{"compound": "tetragonal CaNiC", "space_group": "P4_2/mmc", "method": "HSE12s", "electronic DOS in a window of about ±0.2 eV centered on the Fermi energy [states/eV per atom]": 0.316, "Hill-averaged shear modulus GH [GPa]": 49.33, "VRH Young's modulus [GPa]": 127.5, "elastic modulus C11 [GPa]": 309.6, "elastic modulus C12 [GPa]": 22.62, "elastic modulus C13 [GPa]": 43.60}
{"compound": "YSi2", "space_group": "P6/mmm", "system": "+2.4% shear strain between [0001] and [1-100]", "method": "LDA", "electronic DOS in a window of about ±0.2 eV centered on the Fermi energy [states/eV per atom]": 0.582, "avg. Fermi velocity vF [10⁵ m/s]": 6.982}
{"compound": "Hf2IrCo3", "space_group": "R-3m", "method": "r2SCAN", "electronic DOS in a window of about ±0.2 eV centered on the Fermi energy [states/eV per atom]": 0.668, "spin polarization around the Fermi energy [%]": -40.47, "maximum atom-resolved spin moment [μ_B]": 1.635}
{"compound": "rhombohedral LaY2Si6", "space_group": "R-3m", "method": "r2SCAN", "electronic DOS in a window of about ±0.2 eV centered on the Fermi energy [states/eV per atom]": 0.592}